Task: estimate the DFT (r2SCAN) result for BaScMgPt2 (I-4m2).
Answer: real part of the relative permittivity at 633 nm -3.6 and imaginary dielectric function ε2(633 nm) 13

Q: What does DFT (r2SCAN) give for Nb3NiRu2 (Cmmm)?
A: The real part of the relative permittivity at 633 nm is 6.3 and the imaginary dielectric function ε2(633 nm) is 30.

Task: estimate the DFT (r2SCAN) result for Sr3YAl8 (R3m).
Answer: real part of the relative permittivity at 633 nm -3.4 and imaginary dielectric function ε2(633 nm) 19

Q: What does DFT (r2SCAN) give for Fe6CoRh (Cmmm)?
A: The real part of the relative permittivity at 633 nm is -0.08 and the imaginary dielectric function ε2(633 nm) is 22.

Task: estimate the DFT (r2SCAN) result for Zr3AuN (Cmcm).
Answer: real part of the relative permittivity at 633 nm 0.84 and imaginary dielectric function ε2(633 nm) 22

Task: estimate the DFT (r2SCAN) result for Zr2CrCoIr2Al2 (P-4m2).
Answer: real part of the relative permittivity at 633 nm 14 and imaginary dielectric function ε2(633 nm) 17

Task: estimate the DFT (r2SCAN) result for Sr2Pd3CuZn4 (P-4m2).
Answer: real part of the relative permittivity at 633 nm -13 and imaginary dielectric function ε2(633 nm) 12

Task: estimate the DFT (r2SCAN) result for Nb6IrAu (Pm-3).
Answer: real part of the relative permittivity at 633 nm -9.5 and imaginary dielectric function ε2(633 nm) 35